r²SCAN+D3(BJ)-ATM+SOC run on Mg4TaNbN6 (space group C2, #5) finished: formation enthalpy = -1.32 eV per atom
RPA@r²SCAN run on K3H2Cl (space group P-3m1, #164) finished: formation enthalpy = -0.94 eV per atom
DFT (r2SCAN) run on Ca3AsBrCl2 (space group P4/mmm) finished: formation enthalpy = -2.25 eV per atom
hybrid DFT (HSE06) run on Mo2IrRu5Al4 (space group I4/mmm) finished: formation enthalpy = -0.68 eV per atom